Compound & Space group & Method & Remark & p-type limit of E_F − E_V [eV] & n-type doping limit below the CBM [eV] \\
\hline
CuInGeSe4 & I-4 & r2SCAN+rVV10 with HSE06 band edges & - & 0.22 & 0.70 \\
NaCuTiS3 & Pnma & r2SCAN with HSE06 band edges & only lower bounds & -0.37 & -0.29 \\
Mg2HgZnSe4 & I-42m & r2SCAN+rVV10 with HSE06 band edges & - & 0.16 & -0.08 \\
LiSr2(CN2)Br3 & Fd-3m & r2SCAN with HSE06 band edges & only lower bounds & 2.79 & 0.84 \\